Calculated properties

| formula | space group | system | expt. | theory | remark | result |
|---|---|---|---|---|---|---|
| SnPb2P2Se6 | P3 | - | - | r²SCAN | - | density 5.652 g/cm³; mean distance to the nearest neighbour 2.482 Å; lattice constant a 7.368 Å; lattice constant c 6.680 Å; mean distance from Sn to its 6 nearest neighbours 3.107 Å; mean distance from Pb to its 6 nearest neighbours 3.100 Å |
| SrScCuTe3 | Cmcm | (110) surface, 12.1 Å film | - | r²SCAN | - | surface energy 0.52 J/m² |
| Y3CTe | Cmcm | - | - | PBEsol | - | lowest optical phonon at the zone centre (negative if imaginary) 78.69 cm⁻¹ |
| RbKCa2Sb2 | P4mm | neutral vacant Rb site, 24-atom cell | - | LAK | - | net spin moment of the cell 1 μB; largest spin moment on one atom 0.213 μB |
| Ba2SrO3 | Fddd | N atom occupying an O lattice site (site 1 of 2), 1 in 12 | - | PBEsol | - | substitution energy 5.29 eV |
| LiHFeAsO5 | P-1 | P atom occupying an O lattice site (site 4 of 5), 1 in 20 | - | r²SCAN | not the ground state | lattice constant a 5.316 Å; lattice constant b 5.511 Å; lattice constant c 7.509 Å; change in volume per atom 3.096 % |
| In2Al3PAs4 (010) surface | Cm | 6.1 Å film | - | HSE06 | - | mean distance to the nearest neighbour 2.450 Å; distance between the film's outermost nuclei 4.742 Å; shortest distance between two atoms 2.322 Å |
| In2Ga3Sb5 | F222 | Sn substituting for Sb (next to 4 Ga and 2 Sb), 1 in 15 | - | PBEsol | - | substitution energy -0.01 eV |
| Cu4Hf3Sn4 | I-42m | - | - | mBEEF | - | calculated gap between filled and empty levels 0.000 eV |
| MnFeCoNi | P3m1 | - | - | PBEsol | - | formation energy 0.00 eV per atom |
| Pb3O4 | Pbam | Fe substituting for Pb (site 2 of 2), 1 in 12 | - | PBEsol | doubtful: it relaxed to a cell whose proportions differ from the given one's by over 8% | net spin moment of the cell 4.116 μB; largest spin moment on one atom 3.212 μB |
| V2RhPt | Cmmm | neutral Pt antisite on the Rh site, 32-atom cell | - | PBEsol | - | density of states within about 0.4 eV of the Fermi level 0.866 states/eV per atom |
| half-Heusler ScNiSb (110) surface | - | 6.4 Å film | - | PBEsol | - | surface energy 1.60 J/m² |
| CaSnO3 | Cmcm | - | CaSnO3 (perovskite, Pnma): optical gap = 4.44 eV | B3LYP | - | calculated band gap 4.38 eV |
| Ca4AlGa3O10 | C2 | - | - | N12-SX | - | calculated band gap 4.65 eV |
| Mg3Ag3Sn | P63/m | neutral vacant Sn site, 28-atom cell, from the pure elements | - | MS1 | doubtful: it includes the strain energy of another functional's geometry | formation energy 1.26 eV |
| Y2Au2Sn | P42/mnm | neutral interstitial Au, 40-atom cell, from the pure elements | - | r²SCAN | - | formation energy 0.22 eV |
| La3NbO7 | Cmcm | Ir atom occupying a Nb lattice site, 1 in 4 | undoped La3NbO7 (phase not stated): band gap = 3.9 eV (powder) | PBE0 | doubtful | calculated widest gap near the Fermi level 2.094 eV |
| PtAgCu5Al | R3m | - | - | PET-OMat-S (machine-learned potential) | - | elastic constant C11 225.3 GPa; elastic constant C12 111.4 GPa; elastic constant C13 87.44 GPa; elastic constant C33 241.7 GPa; elastic constant C44 23.20 GPa |
| Sr2CuP2O8 | C2/m | As atom occupying a P lattice site, 1 in 4 | - | HSE06 | not the ground state | calculated gap between filled and empty levels 3.677 eV; net spin moment of the cell 2 μB; largest spin moment on one atom 0.768 μB |
| ZrTa3Al2C2 | P3m1 | - | - | MACE-MPA-0 (machine-learned potential) | - | volume 15.0 Å³ per atom |
| TiNb4WC4 | P-1 | Sc atom occupying a Ti lattice site, 1 in 4 | - | r2SCAN+SOC | doubtful: it includes the strain energy of another functional's geometry | substitution energy 0.21 eV |
| fluorite-type TiH2 | - | - | a = 4.44 Å (fcc), density = 3.738 g/cm³ (fcc, X-ray density) | r²SCAN | - | lattice constant a 4.409 Å; density 3.865 g/cm³; mean distance to the nearest neighbour 1.909 Å; shortest distance between two atoms 1.909 Å |
| AlNbCN | P3m1 | B atom occupying a C lattice site, 1 in 9 | - | HSE06 | - | density of states within about 0.4 eV of the Fermi level 0.221 states/eV per atom |